Simulation summary

With DFT-LDA, we obtain for Se₄Sn₃Sr (space group No. 221) a Debye temperature ΘD from the average sound velocity of 243.9 K.